Task: estimate the HSE06 on r²SCAN geometries result for an O atom (bonded to 4 In at 2.16 to 2.23 Å) in low-density a-InGaZnO4 (ρ = 5.24 g/cm³) (defect-free quenched configuration #8) (remark: such values missed their lab check; a learned potential made the glass).
Answer: ¹⁷O quadrupolar coupling constant C_Q 1.91 MHz

Q: What does LAK on r²SCAN geometries give for an O atom (neighbours Zn at 1.90 Å (which has 4 O), Zn at 2.05 Å (4 O), In at 2.14 Å (6 O); 2.98 Å from the defect) at an O vacancy (charge +2; the missing O was bonded to 1 In, 1 Ga and 1 Zn; nearest metals Zn at 2.3 Å, Ga at 2.7 Å, In at 3.0 Å, In at 3.1 Å and Ga at 3.4 Å) in amorphous oxide with a metal composition of In:Ga:Zn = 2:1:2 (remark: such values missed their lab check; a learned potential made the glass)?
A: The ¹⁷O quadrupolar coupling constant C_Q is -2.79 MHz and the asymmetry η_Q of the quadrupole coupling tensor is 0.76.

Task: estimate the r2SCAN result for an O atom (bonded to 3 Ga; 3.17 Å from the defect) at an O vacancy (charge 0; the missing O was bonded to 3 Ga; nearest metals Ga at 1.5 Å, Ga at 1.6 Å, Ga at 2.2 Å, Ga at 3.4 Å and Ga at 3.7 Å) in amorphous Ga-Zn oxide (Ga:Zn = 5:1) (remark: such values missed their lab check; a learned potential made the glass).
Answer: ¹⁷O quadrupolar coupling constant C_Q 5.78 MHz and asymmetry η_Q of the quadrupole coupling tensor 0.69

Q: What does r2SCAN give for an O atom (bonded to 1 In, 1 Ga and 2 Zn; 2.97 Å from the defect) at interstitial H (charge +1; as a hydroxyl; nearest metals Zn at 2.3 Å, Zn at 2.6 Å, In at 2.6 Å, In at 2.6 Å and Ga at 2.8 Å) in amorphous oxide with a metal composition of In:Ga:Zn = 5:1:3 (remark: such values missed their lab check; a learned potential made the glass)?
A: The ¹⁷O quadrupolar coupling constant C_Q is -1.80 MHz and the asymmetry η_Q of the quadrupole coupling tensor is 0.53.

Task: estimate the r2SCAN result for an O atom (bonded to 2 In and 2 Zn; 2.49 Å from the defect) at interstitial H (charge -1; as H on metal; nearest metals Zn at 1.7 Å, In at 1.9 Å, In at 2.6 Å, Zn at 2.7 Å and In at 3.0 Å) in amorphous In-Ga-Zn oxide (In:Ga:Zn = 2:1:1) (remark: such values missed their lab check; a learned potential made the glass; usually not the lowest form at this charge).
Answer: ¹⁷O quadrupolar coupling constant C_Q 3.11 MHz and asymmetry η_Q of the quadrupole coupling tensor 0.05

Q: What does LAK on r²SCAN geometries give for an O atom (bonded to 3 Ga; 3.57 Å from the defect) at interstitial H (charge -1; as a hydroxyl; nearest metals Ga at 2.5 Å, Ga at 2.5 Å, Ga at 2.7 Å, Ga at 3.0 Å and Ga at 3.1 Å) in amorphous In-Ga-O with In:Ga = 1:5 (remark: such values missed their lab check; a learned potential made the glass; metals trap two of the electrons, and in HSE06 such forms are almost never as stable as charge +1; includes a lasting rearrangement of the glass)?
A: The ¹⁷O quadrupolar coupling constant C_Q is 7.08 MHz.

Task: estimate the LAK on r²SCAN geometries result for an O atom (bonded to 1 In and 2 Zn; to 2 In and 2 Zn without the defect; 3.82 Å from the defect) at an O vacancy holding two H (charge +2; as one H on metal and a hydroxyl; the missing O was bonded to 2 In and 2 Zn; nearest metals Zn at 2.0 Å, In at 2.1 Å, In at 2.6 Å, Zn at 3.0 Å and Zn at 3.0 Å) in amorphous In-Zn-O with In:Zn = 1:2 (remark: such values missed their lab check; a learned potential made the glass).
Answer: ¹⁷O quadrupolar coupling constant C_Q 2.24 MHz

Task: estimate the r2SCAN result for an O atom (bonded to 2 In and 1 Ga; 3.33 Å from the defect) at an O vacancy (charge 0; the missing O was bonded to 2 In and 2 Ga; nearest metals Ga at 1.5 Å, Ga at 1.9 Å, In at 2.4 Å, In at 2.5 Å and Zn at 3.5 Å) in amorphous oxide with a metal composition of In:Ga:Zn = 4:2:3 (remark: such values missed their lab check; a learned potential made the glass; it may ionize in a larger cell).
Answer: ¹⁷O quadrupolar coupling constant C_Q 5.24 MHz and asymmetry η_Q of the quadrupole coupling tensor 0.28

Task: estimate the LAK on r²SCAN geometries result for an O atom (bonded to 1 In and 2 Ga; 2.42 Å from the defect) at interstitial H (charge -1; as H on metal; nearest metals Zn at 1.6 Å, In at 2.2 Å, Ga at 2.2 Å, Ga at 3.3 Å and Zn at 3.6 Å) in amorphous oxide with a metal composition of In:Ga:Zn = 1:2:1 (remark: such values missed their lab check; a learned potential made the glass; usually not the lowest form at this charge; includes a lasting rearrangement of the glass).
Answer: ¹⁷O quadrupolar coupling constant C_Q 4.13 MHz

Q: What does LAK on r²SCAN geometries give for an O atom (bonded to 2 In and 1 Ga; 2.91 Å from the defect) at interstitial H (charge +1; as a hydroxyl; nearest metals Ga at 2.4 Å, In at 2.7 Å, In at 2.7 Å, Ga at 3.0 Å and Zn at 3.3 Å) in amorphous oxide with a metal composition of In:Ga:Zn = 1:3:2 (remark: such values missed their lab check; a learned potential made the glass)?
A: The ¹⁷O quadrupolar coupling constant C_Q is 4.55 MHz.

Q: What does r2SCAN give for an O atom (bonded to 4 Zn; 3.14 Å from the defect) at interstitial H (charge +1; as a hydroxyl; nearest metals Ga at 2.4 Å, Zn at 2.5 Å, Zn at 2.5 Å, Zn at 2.6 Å and Zn at 2.8 Å) in amorphous Ga-Zn oxide (Ga:Zn = 1:2) (remark: such values missed their lab check; a learned potential made the glass; includes a lasting rearrangement of the glass)?
A: The ¹⁷O quadrupolar coupling constant C_Q is -1.90 MHz and the asymmetry η_Q of the quadrupole coupling tensor is 0.70.

Task: estimate the LAK on r²SCAN geometries result for an O atom (bonded to 1 In, 1 Ga and 1 Zn at 1.82 to 2.19 Å) in amorphous oxide with a metal composition of In:Ga:Zn = 1:1:4 (defect-free quenched configuration #2) (remark: such values missed their lab check; a learned potential made the glass; the sign means little, as η is near 1).
Answer: ¹⁷O quadrupolar coupling constant C_Q -4.55 MHz

Q: What does HSE06 on r²SCAN geometries give for an O atom (bonded to 2 In, 1 Ga and 1 Zn at 1.90 to 2.20 Å) in amorphous oxide with a metal composition of In:Ga:Zn = 3:2:1 (defect-free quenched configuration #2) (remark: such values missed their lab check; a learned potential made the glass)?
A: The ¹⁷O quadrupolar coupling constant C_Q is 1.60 MHz.

Q: What does r2SCAN give for an O atom (bonded to 2 In and 1 Ga at 1.84 to 2.13 Å) in amorphous oxide with a metal composition of In:Ga:Zn = 2:2:1 (defect-free quenched configuration #4) (remark: such values missed their lab check; a learned potential made the glass)?
A: The ¹⁷O quadrupolar coupling constant C_Q is 4.02 MHz and the asymmetry η_Q of the quadrupole coupling tensor is 0.16.

Task: estimate the LAK on r²SCAN geometries result for an O atom (bonded to 1 Ga and 3 Zn; 2.80 Å from the defect) at interstitial H (charge -1; as H on metal; nearest metals Zn at 1.7 Å, In at 2.0 Å, Ga at 2.9 Å, Zn at 2.9 Å and Zn at 3.2 Å) in amorphous oxide with a metal composition of In:Ga:Zn = 3:1:2 (remark: such values missed their lab check; a learned potential made the glass; usually not the lowest form at this charge).
Answer: ¹⁷O quadrupolar coupling constant C_Q -2.38 MHz

Task: estimate the LAK on r²SCAN geometries result for an O atom (bonded to 1 In and 3 Zn; 2.87 Å from the defect) at interstitial H (charge -1; as a hydroxyl; nearest metals In at 2.2 Å, Zn at 2.4 Å, Zn at 2.5 Å, In at 2.5 Å and In at 2.9 Å) in amorphous oxide with a metal composition of In:Ga:Zn = 5:1:6 (remark: such values missed their lab check; a learned potential made the glass; metals trap two of the electrons, and in HSE06 such forms are almost never as stable as charge +1; includes a lasting rearrangement of the glass).
Answer: ¹⁷O quadrupolar coupling constant C_Q 2.28 MHz